transition-state theory on r2SCAN+rVV10 with RPBE's prefactor predicts that a Co self-adatom on Co(0001) in the presence of 0.25 ML C (remark: not checked against measurements; the added element's arrangement is assumed) has a jump rate per path along the easiest diffusion direction at 25 °C of 0.0038 s⁻¹, a jump rate per path along the easiest diffusion direction at 100 °C of 4.7 s⁻¹, a jump rate per path along the easiest diffusion direction at 250 °C of 16000 s⁻¹ and a jump rate per path along the easiest diffusion direction at 400 °C of 1.4e+06 s⁻¹.